Crystal	Space group	Theory	Result
YbGa2	P6/mmm	r²SCAN	imaginary part of the interband dielectric function at 3 eV 9.0; imaginary part of the interband dielectric function at 5 eV 7.2
TbPdSb2	P4/nmm	r²SCAN	reflectivity at 450 nm 46 %; reflectivity at 550 nm 42 %; reflectivity at 633 nm 58 %; reflectivity at 650 nm 60 %
CoRh2TiO6	R3	r2SCAN+U	in-plane (ab) electron effective mass 2.3 m0; me* along c 2.9 m0
La2IrPt3As4	P-4m2	r²SCAN	La 5d orbital occupancy per atom 2.2; centroid of the occupied La 5d PDOS (EF = 0) -3.11 eV; La 4f orbital occupancy per atom 0.2; centroid of the occupied La 4f PDOS (EF = 0) -2.08 eV; Ir 5d orbital occupancy per atom 8.0; centroid of the occupied Ir 5d PDOS (EF = 0) -2.75 eV
LaPtAuSi2	P4/nmm	r²SCAN	Au 5d orbital occupancy per atom 9.5; centroid of the occupied Au 5d PDOS (EF = 0) -5.29 eV; Si 3p orbital occupancy per atom 2.9; centroid of the occupied Si 3p PDOS (EF = 0) -3.68 eV
VP2O7	C2/c	r2SCAN+U	bulk modulus K 33 GPa
LaAu6In	Pmm2	r²SCAN	V/N 21.0 Å3/atom
RbNa2LiCl4	Cmcm	r2SCAN+rVV10	abs(CQ) for Na 0.636 MHz; max. NQR freq. (Na) 0.318 MHz; Li-site Vzz 0.026 ×10²¹ V/m²; quadrupole asymmetry parameter for lithium 0.98; abs(CQ) for Li 0.025 MHz; max. NQR freq. (Li) 0.014 MHz
La3FeO6	Cmc21	r2SCAN+U shifted to the HSE06 gap	index of refraction along a at a wavelength of 589 nm 2.03; refractive index along the b axis at 589 nm 2.03; index of refraction along c at a wavelength of 589 nm 2.05
YRhNpO6	P-31c	HSE	calculated direct gap Eg^dir 2.89 eV
VAl13	C2/m	r²SCAN	CIE 1976 lightness 90; CIE 1976 a* coordinate 0.00; CIE b* 0.00; CIELAB chroma C* 0.00
Sr3Ag4Zn4	Immm	r²SCAN	bulk modulus K 47 GPa